Cl8FeLi6 (space group I4/mmm, no. 139) | r²SCAN+U | iron electric field gradient (Vzz): 20.4 ×10²¹ V/m² | Fe quadrupolar asymmetry parameter ηQ: 0.05
CaRu5Zr4 (space group P4/mmm, no. 123) | r2SCAN | calcium electric field gradient (Vzz): -1.55 ×10²¹ V/m² | Ca quadrupolar asymmetry parameter ηQ: 0.00 | magnitude of CQ(Ca): 1.53 MHz | highest NQR transition frequency for Ca: 0.328 MHz
Ni5Pt2V (space group Pbam, no. 55) | r2SCAN | vanadium electric field gradient (Vzz): 2.61 ×10²¹ V/m² | V quadrupolar asymmetry parameter ηQ: 0.01 | magnitude of CQ(V): 3.28 MHz | highest NQR transition frequency for V: 0.702 MHz
Zr3Co7Ni2 (space group R-3m) | r2SCAN | nickel electric field gradient (Vzz): -0.95 ×10²¹ V/m² | Ni quadrupolar asymmetry parameter ηQ: 0.00 | magnitude of CQ(Ni): 3.74 MHz | highest NQR transition frequency for Ni: 1.87 MHz
C15H21NO2 (space group P-1, no. 2) | r²SCAN+rVV10 | nitrogen electric field gradient (Vzz): -7.72 ×10²¹ V/m² | N quadrupolar asymmetry parameter ηQ: 0.09 | magnitude of CQ(N): 3.81 MHz | highest NQR transition frequency for N: 2.95 MHz
Hf4SnC2S (space group P-6m2) | r2SCAN | tin electric field gradient (Vzz): -28.1 ×10²¹ V/m² | Sn quadrupolar asymmetry parameter ηQ: 0.00 | carbon electric field gradient (Vzz): 0.33 ×10²¹ V/m² | C quadrupolar asymmetry parameter ηQ: 0.00 | sulfur electric field gradient (Vzz): 3.33 ×10²¹ V/m² | S quadrupolar asymmetry parameter ηQ: 0.00
Cs2PtSb2 (space group Cmcm, no. 63) | r²SCAN+rVV10 | antimony electric field gradient (Vzz): 22.3 ×10²¹ V/m² | Sb quadrupolar asymmetry parameter ηQ: 0.26 | magnitude of CQ(Sb): 293 MHz | highest NQR transition frequency for Sb: 86.9 MHz
NiRh3 (space group P4/mmm) | r2SCAN | nickel electric field gradient (Vzz): -2.83 ×10²¹ V/m² | Ni quadrupolar asymmetry parameter ηQ: 0.00 | magnitude of CQ(Ni): 11.1 MHz | highest NQR transition frequency for Ni: 5.54 MHz
Cl6RbTlW (space group P-31c, no. 163) | r²SCAN+U+rVV10 | rubidium electric field gradient (Vzz): 2.72 ×10²¹ V/m² | Rb quadrupolar asymmetry parameter ηQ: 0.00 | magnitude of CQ(Rb): 8.79 MHz | highest NQR transition frequency for Rb: 4.40 MHz | thallium electric field gradient (Vzz): 6.85 ×10²¹ V/m² | Tl quadrupolar asymmetry parameter ηQ: 0.00
Ni2Zr3 (space group P4/mbm, no. 127) | r2SCAN | nickel electric field gradient (Vzz): 4.03 ×10²¹ V/m² | Ni quadrupolar asymmetry parameter ηQ: 0.87 | magnitude of CQ(Ni): 15.8 MHz | highest NQR transition frequency for Ni: 8.83 MHz
YTaCo2Sb2 (space group Pmn21) | r2SCAN | yttrium electric field gradient (Vzz): -2.52 ×10²¹ V/m² | Y quadrupolar asymmetry parameter ηQ: 0.07 | tantalum electric field gradient (Vzz): 3.80 ×10²¹ V/m² | Ta quadrupolar asymmetry parameter ηQ: 0.37 | magnitude of CQ(Ta): 292 MHz | highest NQR transition frequency for Ta: 61.6 MHz
InPt3Sn2Y3 (space group Amm2, no. 38) | r2SCAN | indium electric field gradient (Vzz): -6.13 ×10²¹ V/m² | In quadrupolar asymmetry parameter ηQ: 0.16 | magnitude of CQ(In): 114 MHz | highest NQR transition frequency for In: 19.0 MHz | tin electric field gradient (Vzz): -7.34 ×10²¹ V/m² | Sn quadrupolar asymmetry parameter ηQ: 0.09
ordered Sr2CuW0.2Mo0.8O6 (space group C2/m, no. 12) | r²SCAN+U | tungsten electric field gradient (Vzz): -6.83 ×10²¹ V/m² | W quadrupolar asymmetry parameter ηQ: 0.19
CuPdRhSe4 (space group Imma, no. 74) | r2SCAN | copper electric field gradient (Vzz): 0.18 ×10²¹ V/m² | Cu quadrupolar asymmetry parameter ηQ: 0.19 | magnitude of CQ(Cu): 0.960 MHz | highest NQR transition frequency for Cu: 0.483 MHz | rhodium electric field gradient (Vzz): -3.99 ×10²¹ V/m² | Rh quadrupolar asymmetry parameter ηQ: 0.24
KO3PbRb (space group C2/c, no. 15) | r2SCAN | rubidium electric field gradient (Vzz): 3.73 ×10²¹ V/m² | Rb quadrupolar asymmetry parameter ηQ: 0.95 | magnitude of CQ(Rb): 12.0 MHz | highest NQR transition frequency for Rb: 6.87 MHz | potassium electric field gradient (Vzz): 2.53 ×10²¹ V/m² | K quadrupolar asymmetry parameter ηQ: 0.28
CoGeTi (space group P-62m, no. 189) | r2SCAN | titanium electric field gradient (Vzz): 1.18 ×10²¹ V/m² | Ti quadrupolar asymmetry parameter ηQ: 0.58 | magnitude of CQ(Ti): 7.04 MHz | highest NQR transition frequency for Ti: 1.45 MHz | germanium electric field gradient (Vzz): 5.81 ×10²¹ V/m² | Ge quadrupolar asymmetry parameter ηQ: 0.64